Calculated properties

| Formula | Symmetry | Case | Functional | Remark | Vertical emission energy for radiative capture of an electron by the defect in charge state +1 [eV] | Vertical optical ionization energy, electron to the conduction band, initial charge state 0 [eV] |
|---|---|---|---|---|---|---|
| monoclinic HfO$_2$ | P2$_1$/c, #14 | As substituting for Hf (As$_\text{Hf}$), total magnetic moment 0 μB for q = +1 and 1 μB for q = 0 | DD-r²SCAN | one charge is never the lowest (negative U); such values missed their lab check | 0.96 | 5.54 |